Al₃Co₅ (#156), lattice fixed to that of Cu₅Al₃; DFT (PBEsol); density of states within about 0.2 eV of the Fermi level 0.909 states/eV per atom; spin polarisation near the Fermi level -47.33 %; largest spin moment on one atom 1.809 μB
Al₈Cu₃NiRu₄ (#38), +0.5% biaxial strain parallel to (010); WC; density of states within about 0.4 eV of the Fermi level 0.350 states/eV per atom